Formula	Symmetry	System	Theory	Remark	Result
Mg2 S1 Se5 Zn4	P3m1, no. 156	-	r2SCAN0	-	calculated width of the largest electronic gap close to E_F 3.766 eV; calculated energy gap between occupied and unoccupied states 3.766 eV
In1 Sn2 Te4	I-42d, no. 122	-	r²SCAN	-	ΔH_f -0.26 eV/atom
alpha-NbPd3	-	cadmium dopant on a palladium site (site 1 of 2), 1 out of 27	SCAN+rVV10	-	N(E) within ~0.4 eV of E_F 0.476 states/eV per atom
HfZrTi2Se8	-	sheet	r²SCAN	-	enthalpy of mixing from the two-dimensional end members HfTiSe4 and ZrTiSe4 of the same structure type 0.235 meV/atom
ordered Na0.8Li0.2I	Immm, no. 71	-	r²SCAN	-	calculated width of the largest electronic gap close to E_F 4.504 eV; calculated energy gap between occupied and unoccupied states 4.504 eV
Fe8 Hf3 In2 Zr3	Cm, no. 8	-	r2SCAN+rVV10	doubtful: it includes the strain energy of another functional's geometry	energy relative to the composition-weighted average of Hf3Fe4In and Zr3Fe4In in their R-3m forms -6.336 meV/atom
Pd1 Si2 Ti2	P4/mbm, no. 127	(100) slab, 12.4 Å thick	optB88-vdW	-	work function φ 3.89 eV
As1 Bi1 F2 Sr2 Zn2	Imma, no. 74	-	GGA-PBEsol	-	V/N 20.5 A^3/atom
CdHg4S2Se3	Imm2	-	HSE	-	calculated bandgap 0.31 eV
Ti2SiMoC4	P3m1	Ga substituting for Si (site 1 of 2), 1 in 6	r²SCAN	-	a-axis length 3.256 angstrom; c-axis lattice parameter 21.63 angstrom; avg. dopant–NN distance (4 neighbors) 2.102 angstrom; per-atom volume change ΔV/V_0 0.760 %
Ti5Pt3Ni2Ge5	C2	neutral Ti vacancy (site 3 of 3), 30-atom cell, from the pure elements	HSE	doubtful: it includes the strain energy of another functional's geometry	defect formation enthalpy ΔH_f 4.70 eV
CsCl-type RhIn	Pm-3m	-	OFR2	-	N(E) within ~0.4 eV of E_F 0.508 states/eV per atom
MgCd2Sc3Ta3	Fmm2	-	GGA-PBEsol	-	calculated density 8.687 g/cm3; average nearest-neighbor distance 2.894 angstrom; a-axis length 4.072 angstrom; b-axis length 12.36 angstrom; c-axis lattice parameter 14.08 angstrom; mean interatomic distance between magnesium and its 12 nearest neighbouring atoms 3.086 angstrom
Co3 Ni3 W2	R32, no. 155	(10-10) slab, 5.8 Å thick	GGA-PBEsol	-	magnetic moment 0.11 μ_B/atom
ordered K0.4Li0.6Br	C2/m, no. 12	(010) slab, 8.4 Å thick	r²SCAN	-	ionization energy 6.53 eV
As2 Na2 Th1	P-3m1, no. 164	-	r2SCAN+SOC	doubtful	hole conductivity effective mass (directional harmonic mean) 0.492 m0
ZnGeO3	Pnma	(100) surface, 10.1 Å film	GGA-PBEsol	-	calculated bandgap 1.55 eV
In1 Se3 Sn1	P-31m, no. 162	sheet, 2 ML	r2SCAN+D3(BJ)	-	ionization energy 5.82 eV
In1 Sn3	P63/mmc, no. 194	(0001) slab, 8.2 Å thick	HSE	-	calculated bandgap 0.00 eV
ZrSSe	P2/m	sheet, 3 layers	r2SCAN+rVV10	-	m_e* 0.43 m0
V3Ru2	P4/mmm	(110) surface, 6.3 Å film	HSE	doubtful	N(E) within ~0.2 eV of E_F 0.581 states/eV per atom
O8 P2 Sr1 V1	C2/m, no. 12	selenium dopant on an oxygen site (site 2 of 3), 1 out of 24	r2SCAN0	-	calculated energy gap between occupied and unoccupied states 2.583 eV; total spin moment m_s of the cell 3 Bohr magnetons; maximum site-projected spin moment 0.875 Bohr magnetons
Cr1 Mo1 Ru6	P-6m2, no. 187	-	GGA-PBEsol	-	N(E) within ~0.4 eV of E_F 1.024 states/eV per atom; Voigt–Reuss–Hill shear modulus 178.2 GPa; VRH Young's modulus 452.3 GPa; largest normal-mode wavenumber at the simulation cell's Brillouin-zone center 246.7 cm^-1; energy relative to the composition-weighted average of CrRu3 and MoRu3 in their P63/mmc forms 16.10 meV/atom; Hill-averaged Poisson ratio 0.269
K3 Na3 Pt3 Sb1 Te5	Cm, no. 8	small pair separation	TM	-	calculated width of the largest electronic gap close to E_F 0.510 eV; calculated energy gap between occupied and unoccupied states 0.510 eV